{"compound": "4H-SiC", "system": "Mg atom occupying a Si lattice site next to a vacancy on the C sublattice, 4H polytype, charge -1, spin 1/2, on the hexagonal site of C and the quasi-cubic site of Si, about Cs symmetry, nucleus: Si with 3 C at 1.87 to 1.91 Å, 3.2 Å from the atom with the most spin, mean of 2 alike", "method": "PBEsol on HSE06 geometries", "Voronoi spin population of the atom [electrons]": 0.093}
{"compound": "diamond cubic Si", "space_group": "Fd-3m", "system": "Au on Si's site next to interstitial H, charge +1, spin 1/2, about C1 symmetry, nucleus: Si with 4 Si at 2.35 to 2.36 Å, 3.78 Å from the atom with the most spin", "method": "HSE", "Voronoi spin population of the atom [electrons]": 0.029, "integrated s spin density inside the atomic PAW sphere [electrons]": 0.002, "p contribution to the site's PAW-sphere spin magnetisation [electrons]": 0.012, "atomic d spin population ρ_d (PAW sphere) [electrons]": 0.001}
{"compound": "monoclinic HfO2", "system": "interstitial Co, charge +3, spin 1, about Ci symmetry, nucleus: Hf with 7 O at 2.01 to 2.30 Å, 4.72 Å from the atom with the most spin, mean of 2 alike", "method": "r2SCAN on HSE06 geometries", "Voronoi spin population of the atom [electrons]": 0.003}
{"compound": "quartz (SiO2)", "space_group": "P3_221", "system": "Fe atom occupying a Si lattice site, charge -1, spin 5/2, about C2 symmetry, nucleus: Fe with 4 O at 1.83 to 1.84 Å, part of the defect and with the most spin", "method": "r2SCAN on HSE06 geometries", "Voronoi spin population of the atom [electrons]": 4.151}
{"compound": "beta-Si3N4", "space_group": "P63/m", "system": "Zr on Si's site, charge -1, spin 1/2, about Cs symmetry, nucleus: Si with 4 N at 1.72 to 1.76 Å, 3.58 Å from the atom with the most spin, mean of 2 alike", "method": "DD-PBE0 on HSE06 geometries", "Voronoi spin population of the atom [electrons]": 0.004}